First-principles data

w-boron nitride was studied in LDA (VWN) (remark: doubtful: it includes the strain energy of another functional's geometry), where its energy relative to the P63/mmc phase equals -45.67 meV per atom.